An O atom (bonded to 3 In and 1 Ga; 3.46 Å from the defect) at interstitial H (charge -1; as a hydroxyl; nearest metals Ga at 2.5 Å, Ga at 2.6 Å, In at 2.7 Å, In at 2.7 Å and In at 2.8 Å) in a-In–Ga–Zn–O with cation ratio In:Ga:Zn = 2:1:1 was studied in HSE06 on r2SCAN geometries (remark: such values missed their lab check; a learned potential made the glass; metals trap two of the electrons, and in HSE06 such forms are almost never as stable as charge +1; includes a lasting rearrangement of the glass), where its ¹⁷O quadrupole coupling constant (C_Q) equals 3.18 MHz.
An O atom (bonded to 2 Ga and 1 Zn at 1.81 to 1.93 Å) in amorphous InGaZnO4 (cooled at 270 K/ps) (defect-free, quenched sample 8) was studied in HSE06 on r2SCAN geometries (remark: such values missed their lab check; a learned potential made the glass), where its ¹⁷O quadrupole coupling constant (C_Q) equals 5.88 MHz.
Within DFT-r2SCAN, an O atom (bonded to 2 In and 2 Zn at 2.03 to 2.12 Å) in amorphous In-Ga-Zn oxide (In:Ga:Zn = 1:1:2) (defect-free, quenched sample 6) (remark: such values missed their lab check; a learned potential made the glass) is found to have a ¹⁷O quadrupole coupling constant (C_Q) of -3.23 MHz and an EFG tensor asymmetry of 0.69.
An O atom (bonded to 3 In and 1 Ga at 1.83 to 2.58 Å) in amorphous oxide of In and Ga in the atomic ratio 1:1 (quenched structure 3, no defects) was studied in r2SCAN with semicore states (remark: such values missed their lab check; a learned potential made the glass), where its ¹⁷O quadrupole coupling constant (C_Q) equals -3.22 MHz.
An O atom (bonded to 1 In and 3 Zn; 2.57 Å from the defect) at interstitial H (charge -1; as H on metal; nearest metals In at 1.9 Å, In at 1.9 Å, In at 2.8 Å, Zn at 3.0 Å and Zn at 3.2 Å) in amorphous In-Ga-Zn oxide (In:Ga:Zn = 5:1:6) was studied in DFT-r2SCAN (remark: such values missed their lab check; a learned potential made the glass; usually not the lowest form at this charge), where its ¹⁷O quadrupole coupling constant (C_Q) equals 2.00 MHz and its EFG tensor asymmetry equals 0.80.
Within LAK on r2SCAN geometries, an O atom (bonded to 2 In and 1 Ga; 2.70 Å from the defect) at interstitial H (charge -1; as a hydroxyl; nearest metals In at 2.6 Å, In at 2.7 Å, In at 2.8 Å, In at 2.8 Å and Zn at 3.1 Å) in a-In–Ga–Zn–O with cation ratio In:Ga:Zn = 4:2:3 (remark: such values missed their lab check; a learned potential made the glass; it may ionize in a larger cell; metals trap two of the electrons, and in HSE06 such forms are almost never as stable as charge +1; includes a lasting rearrangement of the glass) is found to have a ¹⁷O quadrupole coupling constant (C_Q) of 4.75 MHz.
An O atom (bonded to 3 In and 1 Zn; 2.61 Å from the defect) at an O vacancy holding two H (charge 0; as two H on metals; the missing O was bonded to 3 In and 1 Zn; nearest metals Zn at 1.9 Å, In at 2.1 Å, In at 2.2 Å, In at 2.7 Å and Zn at 3.2 Å) in amorphous oxide of In and Zn in the atomic ratio 1:1 was studied in HSE06 on r2SCAN geometries (remark: such values missed their lab check; a learned potential made the glass), where its ¹⁷O quadrupole coupling constant (C_Q) equals 2.82 MHz.
An O atom (bonded to 3 In and 1 Ga; 3.31 Å from the defect) at interstitial H (charge +1; as a hydroxyl; nearest metals Ga at 2.6 Å, In at 2.6 Å, In at 2.6 Å, In at 3.0 Å and Zn at 3.2 Å) in a-In–Ga–Zn–O with cation ratio In:Ga:Zn = 3:1:1 was studied in HSE06 on r2SCAN geometries (remark: such values missed their lab check; a learned potential made the glass), where its ¹⁷O quadrupole coupling constant (C_Q) equals 2.35 MHz.